Computed values

Compound & Case & Functional & Remark & Transition-state energy relative to that on the clean surface, both referenced to the gas phase [eV] \\
\hline
(CH3)3CNH2* → CH3C(CH2)(CH3)NH2* + H* on Ru(0001) with 3.1 Me-amd per nm² & 1.59 nm² cell, Me-amd: N,N'-dimethylacetamidinate & RPBE//rev-vdW-DF2 & it binds differently on the clean surface; the clean surface's cell may differ in width & 2.97 \\
conversion of surface-bound N2H4 to surface-bound NH2NH and one H adatom on Rh(211) with acac preadsorbed at an areal density of 1.7 nm⁻² & 1.78 nm² cell, acac: acetylacetonate & rev-vdW-DF2 & this method missed its lab check on clean surfaces' barriers; the clean surface's cell may differ in width & 0.08 \\
reaction Mo(CH2CHCH2)Cp(CO)2* + O* → Mo(cyclo[CCHCHCHCH])(CH2CHCH2)(CO)2* + OH* on Mo(110) precovered with 9.1 O per nm² & lateral cell area: 1.75 nm² & rev-vdW-DF2 & this method missed its lab check on clean surfaces' barriers; the clean surface's cell may differ in width & 2.50 \\